DFT results

| Compound | Symmetry | experimental value | Method | Result |
|---|---|---|---|---|
| RbNiScCl₆ | P312, No. 149 | - | r2SCAN+U+rVV10 | site moments (Ni) 1.69 μB; site moments (Cl) 0.04 μB |
| Ba₈RhPt₂Zn | P2/m, No. 10 | - | r²SCAN | site moments (Zn) 0.12 μB |
| Zn₃Co₂Fe₁₂O₂₄ | Imm2, No. 44 | - | r2SCAN+U | site moments (Co) -2.75 μB |
| Rh₄IrCu | C2/m, No. 12 | - | r²SCAN | site moments (Ir) 0.14 μB; site moments (Cu) 0.09 μB |
| Fr3RhF7 | P4/mbm | - | r²SCAN | site moments (Rh) 0.58 μB |
| CrNi5As | P4/mmm | - | r²SCAN | site moments (Cr) 2.66 μB |
| TiCo₆Si₆ | P6/mmm, No. 191 | - | r²SCAN | site moments (Ti) 0.52 μB; site moments (Co) 0.03 μB |
| CeYTe6 | Amm2 | - | r2SCAN+rVV10 | site moments (Ce) 0.89 μB |
| MnNi₂Cu | P4/mmm, No. 123 | - | r²SCAN | site moments (Mn) 3.64 μB; site moments (Ni) 0.56 μB; site moments (Cu) 0.08 μB |
| Ni₂CrSe₆ | C2/m, No. 12 | - | r2SCAN+rVV10 | site moments (Ni) 0.08 μB; site moments (Cr) 2.73 μB |
| La₆ScZn₂ | C2/m, No. 12 | - | r²SCAN | site moments (Sc) 0.13 μB |
| RbAm(CO₃)₂ | C2/c, No. 15 | - | r²SCAN | site moments (Am) 5.52 μB |
| Heusler Co₂NbGa | - | - | r²SCAN | site moments (Co) 1.18 μB; site moments (Nb) -0.11 μB |
| BaYCoMnO₅ | Cm, No. 8 | - | r2SCAN+U | site moments (Co) -2.34 μB; site moments (Mn) 3.52 μB |
| TiTaZn2 | P4mm | - | r²SCAN | site moments (Ti) 0.63 μB |
| Ta₄FeSi₃ | I4/mcm, No. 140 | - | r²SCAN | site moments (Fe) 2.63 μB |
| CeB₂O₄Br | P-1, No. 2 | - | r2SCAN+U | site moments (Ce) 0.95 μB |
| Pa3As4 | I-43d | - | r²SCAN | site moments (Pa) 0.73 μB; site moments (As) -0.05 μB |
| FeNi₃ | C2/m, No. 12 | FeNi3 (Cu3Au type (L1_2), Pm-3m): ordered moment 2.97 μB (for Fe, 298 K, neutron diffraction and magnetization) | r²SCAN | site moments (Fe) 3.04 μB |
| Zr₅Co₆Zn | Immm, No. 71 | - | r²SCAN | site moments (Zn) -0.04 μB |
| Ta₂MnFe₃ | R-3m, No. 166 | - | r²SCAN | site moments (Ta) -0.41 μB; site moments (Mn) 2.21 μB; site moments (Fe) 2.28 μB |
| Li₃Fe₂Cl₈ | C2/m, No. 12 | - | r2SCAN+U | site moments (Fe) 3.74 μB |
| Eu₂MgTcO₆ | C2/m, No. 12 | - | r²SCAN | site moments (Eu) 6.28 μB; site moments (Tc) 1.25 μB |
| NiIr2Cu | C2/m | - | r²SCAN | site moments (Ni) 0.83 μB; site moments (Ir) 0.33 μB; site moments (Cu) 0.06 μB |